An O atom (bonded to 2 In and 1 Ga; 2.84 Å from the defect) at interstitial H (charge +1; as a hydroxyl; nearest metals Ga at 2.4 Å, Ga at 2.6 Å, Zn at 2.6 Å, Zn at 2.9 Å and Ga at 3.0 Å) in InGaZnO$_{4}$ in a low-density amorphous state at 5.53 g/cm³ was studied in DFT (r2SCAN) (remark: not checked against measurements; a learned potential made the glass; without the cell's charged background, about 0.2 eV higher per unit of positive charge; with the core hole its sign may differ), where its initial-state ΔBE(O 1s) vs. the O mean in the defect-free film equals -0.03 eV and its initial-state O 1s core-level shift (CLS) from the same atom's binding energy in the pristine structure equals 0.24 eV. An O atom (bonded to 1 Ga and 3 Zn; 3.71 Å from the defect) at interstitial H (charge -1; as a hydroxyl; nearest metals Zn at 2.4 Å, Zn at 2.5 Å, Ga at 2.5 Å, Ga at 2.8 Å and In at 3.2 Å) in amorphous indium gallium zinc oxide with an atomic ratio of In:Ga:Zn = 1:1:4 was studied in DFT (r2SCAN) (remark: not checked against measurements; a learned potential made the glass; it may ionize in a larger cell; metals trap two of the electrons, and in HSE06 such forms are almost never as stable as charge +1; includes a lasting rearrangement of the glass; without the cell's charged background, about 0.2 eV higher per unit of positive charge; with the core hole its sign may differ), where its initial-state ΔBE(O 1s) vs. the O mean in the defect-free film equals -0.04 eV and its initial-state O 1s core-level shift (CLS) from the same atom's binding energy in the pristine structure equals 0.05 eV. Within DFT (r2SCAN), an O atom (bonded to 2 In and 2 Ga; 3.10 Å from the defect) at an O vacancy (charge +2; the missing O was bonded to 2 In and 1 Ga; nearest metals Ga at 2.1 Å, In at 2.4 Å, In at 2.7 Å, Ga at 3.0 Å and Ga at 3.4 Å) in a-In-Ga-O (cation ratio In:Ga = 1:2) (remark: not checked against measurements; a learned potential made the glass; without the cell's charged background, about 0.2 eV higher per unit of positive charge; with the core hole its sign may differ) is found to have an initial-state ΔBE(O 1s) vs. the O mean in the defect-free film of 0.44 eV and an initial-state O 1s core-level shift (CLS) from the same atom's binding energy in the pristine structure of -0.04 eV. An O atom (bonded to 2 In and 1 Ga; 3.15 Å from the defect) at interstitial H (charge -1; as a hydroxyl; nearest metals Ga at 2.4 Å, In at 2.7 Å, In at 2.7 Å, In at 2.8 Å and In at 2.8 Å) in amorphous indium gallium zinc oxide with an atomic ratio of In:Ga:Zn = 2:1:1 was studied in DFT (r2SCAN) (remark: not checked against measurements; a learned potential made the glass; metals trap two of the electrons, and in HSE06 such forms are almost never as stable as charge +1; without the cell's charged background, about 0.2 eV higher per unit of positive charge; with the core hole its sign may differ), where its initial-state ΔBE(O 1s) vs. the O mean in the defect-free film equals -0.31 eV and its initial-state O 1s core-level shift (CLS) from the same atom's binding energy in the pristine structure equals -0.16 eV. An O atom (bonded to 1 In and 3 Zn; 3.90 Å from the defect) at interstitial H (charge -1; as a hydroxyl; nearest metals Ga at 2.4 Å, Zn at 2.6 Å, In at 2.7 Å, In at 2.7 Å and Zn at 3.0 Å) in amorphous In-Ga-Zn oxide (In:Ga:Zn = 1:3:6) was studied in DFT (r2SCAN) (remark: not checked against measurements; a learned potential made the glass; metals trap two of the electrons, and in HSE06 such forms are almost never as stable as charge +1; without the cell's charged background, about 0.2 eV higher per unit of positive charge; with the core hole its sign may differ), where its initial-state ΔBE(O 1s) vs. the O mean in the defect-free film equals 0.26 eV and its initial-state O 1s core-level shift (CLS) from the same atom's binding energy in the pristine structure equals 0.12 eV.